DFT results

Compound & Case & Theory & Remark & Core-level Al 2p3/2 binding-energy shift (relative to the substrate's own line) [eV] & Initial-state part of the Al 2p3/2 shift (relative to the substrate's own line) [eV] & Final-state (screening) part of the Al 2p3/2 shift (relative to the substrate's own line) [eV] \\
\hline
pristine (0001) facet of α-phase Al$_2$O$_3$ & Al atom (bonded to 3 C, and to 3 O of the surface) of intact adsorbed AlMe3, surface coverage 0.73 nm⁻² & r2SCAN ΔSCF on r2SCAN+rVV10 geometries & its lab check passed, but had no case like this; at best metastable, as a reacted form is lower & 1.19 & 1.32 & -0.13 \\